First-principles data

Formula & Space group & Case & Functional & Result \\
\hline
Mg$_{11}$Hg$_{4}$GeTe$_{16}$ & C222 & - & HSEsol & computed band gap with spin-orbit coupling 0.68 eV; density 4.93 g/cm³; energy above competing phases 37 meV/atom \\
SrSi$_{4}$O$_{9}$ & P2$_{1}$ & - & a search for surface states (r2SCAN) & computed part of the gap that surface states fill 0.35 eV; computed reach of filled surface states into the gap 0.24 eV; computed reach of empty surface states into the gap 0.11 eV \\
SrSn$_{2}$O$_{3}$ & Ibca & - & HSE & computed least direct gap 2.91 eV; computed band gap with spin-orbit coupling 2.83 eV; density 4.94 g/cm³; energy above competing phases 65 meV/atom \\
Ta2Au6Al & C2/m & - & r²SCAN & density 17.00 g/cm³; cohesive energy 4.60 eV/atom; states at Fermi level 0.183 per eV per atom \\
ScHf$_{3}$C$_{4}$ & I4/m & - & r²SCAN & net magnetic moment 0.00 μB per atom \\
LiTaTeO$_{6}$ & P4$_{2}$nm & - & r²SCAN & formation energy -2.10 eV per atom \\
Cu2MoTe4 & I-42m & - & r2SCANh & formation energy -0.17 eV per atom \\
ordered Ta$_{0.25}$Nb$_{0.75}$PtIn$_{0.75}$Ga$_{0.25}$ & I222 & - & r2SCAN+rVV10 & net magnetic moment 0.00 μB per atom \\
Cu$_{2}$WO$_{4}$ & P2/c & - & r²SCAN & bulk modulus 60 GPa \\
YPd4Cu6Au2 & Immm & (011) surface & r²SCAN & surface energy 1.44 J/m² \\
CaSc$_{8}$SiS$_{10}$ & P1 & He$_\text{i}$ & r²SCAN & binding energy of one added He atom -0.35 eV; volume that one added He atom takes up 3.4 Å³; change of the cell's net moment with one He atom added 0.00 μB \\
Si$_{9}$O$_{17}$ & P3$_{1}$ & - & r²SCAN & density-of-states mass of the electrons 6.10 mₑ; density-of-states mass of the holes 3.85 mₑ; electrons' least distance to the next band, among the states near their edge 0.00 eV; electron mass in the lightest direction 0.95 mₑ; distance from the electrons' edge to the other spin's 0.00 eV; electrons' distance to the next band at their edge 0.07 eV \\